{"compound": "α-V2O5", "system": "P-on-O substitution (1-fold site), 1 out of 20", "observed": "undoped V2O5 (Pmmn): band gap 2.2 eV", "method": "HLE17", "theoretical widest gap near the Fermi level [eV]": 0.611, "theoretical gap between filled and empty levels [eV]": 0.000}
{"compound": "Rb2MgCl2Br2", "space_group": "I4/mmm, tetragonal", "method": "PET-MAD-S 1.6 (machine-learned potential)", "shear modulus (Hill average) [GPa]": 11.36, "Young's modulus (Hill average) [GPa]": 28.94, "elastic constant C11 [GPa]": 43.52, "elastic constant C12 [GPa]": 13.59, "elastic constant C13 [GPa]": 10.35, "elastic constant C33 [GPa]": 37.41}
{"compound": "YZnGe", "space_group": "P6_3/mmc, hexagonal", "system": "Cu-on-Zn substitution, 1 out of 12", "method": "hybrid DFT (HSE06)", "density of states within about 0.4 eV of the Fermi level [states/eV per atom]": 0.176}
{"compound": "MgHg3Se2Te2", "space_group": "Pmm2, orthorhombic", "method": "hybrid DFT (HSE06)", "theoretical widest gap near the Fermi level [eV]": 0.410, "theoretical gap between filled and empty levels [eV]": 0.410}
{"compound": "Ag2HgSnS3Te", "space_group": "Cm, monoclinic", "method": "DFT (PBEsol)", "shear modulus (Hill average) [GPa]": 14.21, "Young's modulus (Hill average) [GPa]": 38.98, "Poisson's ratio (Hill average)": 0.371, "longitudinal speed of sound in a polycrystal [km/s]": 3.375, "transverse speed of sound in a polycrystal [km/s]": 1.526, "elastic Debye temperature [K]": 173.3}
{"compound": "(010)-oriented Cs2CaClI3 surface", "space_group": "Immm, orthorhombic", "system": "15.1 Å thick film", "method": "DFT (PBEsol)", "surface energy [J/m²]": 0.13}
{"compound": "(100)-oriented Mg2ScSn3 surface", "space_group": "Cmmm, orthorhombic", "system": "9.0 Å thick film", "method": "DFT (LDA)", "density of states within about 0.2 eV of the Fermi level [states/eV per atom]": 0.561}
{"compound": "Rb2MgFeH6", "space_group": "P-3m1", "method": "DFT (LDA)", "remark": "doubtful: it includes the strain energy of another functional's geometry", "energy of formation [eV per atom]": -0.39}
{"compound": "(001)-oriented LaAl3O6 surface", "space_group": "C2/c, monoclinic", "system": "5.4 Å thick film", "method": "DFT (PBEsol)", "ionization potential [eV]": 5.60}
{"compound": "(100)-oriented NpFe2Si2 surface", "space_group": "I4/mmm, tetragonal", "system": "3.9 Å thick film", "method": "N12", "density of states within about 0.2 eV of the Fermi level [states/eV per atom]": 1.001, "spin polarisation near the Fermi level [%]": 50.67, "largest spin moment on one atom [μB]": 1.813}
{"compound": "Ba2Sc2Cu2Te3Se3", "space_group": "Cm, monoclinic", "method": "MACE-MPA-0 (machine-learned potential)", "shear modulus (Hill average) [GPa]": 21.06, "Young's modulus (Hill average) [GPa]": 53.23, "highest zone-centre vibration of the computed cell [cm⁻¹]": 215.3, "energy of mixing from BaScCuTe3 and BaScCuSe3 in the Cmcm structure [meV/atom]": 20.11, "Poisson's ratio (Hill average)": 0.263, "longitudinal speed of sound in a polycrystal [km/s]": 3.431}
{"compound": "(10-10)-oriented Ti6Al2O surface", "space_group": "P-3m1, trigonal", "system": "9.9 Å thick film", "method": "DFT (PBEsol)", "work function [eV]": 4.11}